Computed values

At the PBE0 level, LuZn3Hf3F21 in Cmc21 shows an ε∞ of 1.98, a lowest zone-center optical phonon frequency of -13 cm-1 and a max. Gamma-point phonon frequency (incl. LO/TO splitting) of 661 cm-1.
According to r2SCAN+rVV10, stannite-type Cu2CdSnS4 (temperature: 300) has a lattice contribution to the thermal conductivity at 300 K, maximized over direction (Boltzmann equation, r2SCAN functional) of 7.14 W/mK, an isotopically pure average lattice thermal conductivity at 300 K (r2SCAN, BTE) of 6.71 W/mK, a Γ_4ph/Γ_total of heat-carrying phonons (r2SCAN+vdW, 300 K) of 26 %, a phonon MFP at 50% of cumulative κL at 300 K from the Boltzmann transport equation with r2SCAN of 124.1 nm, a BTE-calculated LTC along the a axis at 300 K using r2SCAN of 7.14 W/mK and a lattice thermal conductivity along the b axis at 300 K (BTE, r2SCAN) of 7.14 W/mK.
At the r2SCAN+rVV10 level, Na5Ca2N (sodium calcium nitride) in P-3m1 shows a mass per unit volume of 1.39 g/cm^3, a decomposition energy (negative if stable) of 8 meV/atom, a cohesive energy of 2.20 eV per atom and a DOS at the Fermi level of 0.39 per eV per atom.
At the r2SCAN+rVV10 level, Sn2Sb (tin antimonide) in R-3m shows a net magnetization of 0.00 μB per atom.
At the r2SCAN+rVV10 level, As1 C5 Na1 O1 in R3m shows a calculated smallest direct band-gap energy Eg,dir of 1.04 eV.
According to r2SCAN with the coupling to phonons, Ge1 O1 Zr3 in Cmcm has a Sommerfeld coefficient γ (r2SCAN, SOC-corrected where applicable) of 5.50 mJ/(mol K²).
At the r2SCAN level, Zn2SnS4 (zinc tin sulfide) in I-42m shows a net magnetization of 0.00 μB per atom.
Measurements on NbB2 (P6/mmm) find a formation enthalpy of -251.2 kJ/mol (298 K). At the LDA level, NbB2 in I41/amd shows a formation energy from the elements of -0.77 eV per atom.
At the r2SCAN level, intermetallic Sc2Mo3Ni in R-3m shows a formation energy from the elements of -0.08 eV per atom.
According to AMSET without the carriers' screening of phonons (r2SCAN's bands fitted to HSE06's, with spin-orbit coupling), Au3NbTe4 (gold niobium telluride) in Fmm2 has a POP share of the total electron scattering rate at 900 K (pure crystal) of 86 %, a thermoelectric power factor (PF) anisotropy ratio, best/worst axis, with electron doping optimised for the best axis (AMSET, T = 900 K) of 4.0, an n-type PF_max at 900 K (AMSET, best axis) of 32.4 μW/(cm K²), an AMSET n-type conductivity at 900 K for n = 10¹⁹ cm⁻³ of 45 S/cm and an AMSET carrier mobility at an n-type doping level of 10¹⁹ cm⁻³ and T = 900 K of 28 cm²/Vs.
At the r2SCAN level, Nb3Be2Ga2Si2 (niobium beryllium gallium silicide) in Immm shows a mass per unit volume of 6.40 g/cm^3, a decomposition energy (negative if stable) of 21 meV/atom, a cohesive energy of 5.12 eV per atom and a DOS at the Fermi level of 0.25 per eV per atom.
At the PBEsol level, C12 Ge2 Hf1 Th1 in P3m1 shows a net magnetization of 0.00 μB per atom.
At the Boltzmann transport at a constant relaxation time (r2SCAN's bands fitted to HSE06's, with spin-orbit coupling) level, Tl3GeTe3 in R-3 (temperature: 600, bands: hse06, doping: 19) shows a Seebeck coefficient at 600 K and a hole concentration of 10¹⁹ cm⁻³ in the constant relaxation time approximation of 501 μV/K, a hole conductivity effective mass at 600 K and a carrier concentration of 10¹⁹ cm⁻³ of 1.32 m₀, a Nv*K* for 10¹⁹ holes/cm³ at T = 600 K of 2.5, a maximum p-type power factor at 600 K (τ = 10 fs) of 25.8 μW/(cm K²), a maximum p-type power factor along the best axis at 600 K (τ = 10 fs) of 28.4 μW/(cm K²) and a ratio of the maximum p-type power factor along the best axis to the worst-axis power factor at the same carrier concentration and 600 K of 1.4.
At the r2SCAN+DMFT at 600 K with a fixed double counting level, Hf2FeCo in Fm-3m (double counting: fixed, bands: r2scan, kelvin: 600, wavelength: 5000) shows an Eg from paramagnetic DMFT optics of 0.0 eV, a reflectivity at 5000 nm (DMFT) of 90 %, a DMFT-calculated linear absorption coefficient for 5000 nm light of 36.0 per μm, a conductivity spectral weight from 0 to 0.5 eV in DMFT, normalised to its band-theory value of 82 %, a DMFT solar absorptance of a flat surface of 45 % and a visible light transmittance of a 10 nm metal film (DMFT) of 22 %.
At the r2SCAN+U level, Co4Mn5O10 in Cc shows a net magnetization of 0.11 μB per atom.
At the r2SCAN level, Li2TiO2 in P3m1 (remark: the magnetic order is undecided) shows a maximum local magnetic moment of 0.38 μ_B, a magnetization of 0.00 T, an absolute value of the spin polarization at EF of 0.00 % and an energy of the lowest non-ferromagnetic order relative to the ferromagnetic state of 0.0 meV per magnetic atom.
At the r2SCAN, quasi-harmonic to first order level, PON in I41/a shows a r2SCAN-calculated average linear thermal expansivity at T = 300 K of 5.0 ×10⁻⁶ K⁻¹, an average linear thermal expansion coefficient from 300 to 1000 K calculated with r2SCAN of 7.4 ×10⁻⁶ K⁻¹, an average Grüneisen parameter at 300 K (r2SCAN) of 0.12 and an isochoric temperature derivative of pressure at 300 K from r2SCAN of 0.17 MPa/K.
Measurements on LiBr (NaCl structure, Fm-3m) find a static permittivity of 13.28 (300 K, 500 Hz to 20 MHz). According to r2SCAN, wurtzite LiBr has an εs of 4.6.
According to r2SCAN, In5 Li5 Ni3 O15 Zn2 in Imm2 has a calculated band gap of 1.96 eV.
According to PBEsol, RbK3O in P63/mmc has a formation energy from the elements of -0.63 eV per atom.
As measured, GaAs (F-43m) has a Young's modulus of 118 GPa. As measured, GaAs (zincblende, F-43m) has a shear modulus of 48.8 GPa (isotropic polycrystal average). According to r2SCAN+rVV10, 2H-GaAs has a shear elastic modulus of 47 GPa and a Young modulus of 117 GPa.
According to r2SCAN+rVV10, for one domain at 0 K, K2 Li1 S2 Se2 Ta1 in Fmm2 has an unsigned longitudinal piezoelectric modulus d in the c direction of 0.6 pC/N.
According to r2SCAN, Zn4(NH2)4ClF3 in Cm has a shear elastic modulus of 4.9 GPa and a Young modulus of 12.6 GPa.
At the r2SCAN+rVV10 level, intermetallic Cs4Pd in P4/mcc shows an average volume per atom of 72.7 Å³/atom.